First-principles data

[DFT-r2SCAN] tetragonal PtMo₂Ti [P4₂/mmc]: electronic density of states near the Fermi level (within about 0.2 eV) = 1.176 states/eV per atom